Calculated properties

Compound	Symmetry	Functional	Result
monoclinic Li3MnPtO6	C2, No. 5	DFT (r2SCAN)	manganese 3d density of states at the Fermi energy per eV per manganese atom 0.075; platinum 5d density of states at the Fermi energy per eV per platinum atom 0.50; oxygen 2p density of states at the Fermi energy per eV per oxygen atom 0.16
Co2AsTe2	P63/mmc	r²SCAN+rVV10	density of states at the Fermi level 0.47 per eV per atom
tetragonal Zr2FePtBi2	I-42d, No. 122	DFT (r2SCAN)	average Bader volume per Zr atom 15.7 Å³; average Bader volume per Fe atom 16.8 Å³; average Bader volume per Pt atom 25.4 Å³; average Bader volume per Bi atom 27.3 Å³
Cu2PtO4	C2/m	r²SCAN+U	formation energy from the elements -0.7 eV atom⁻¹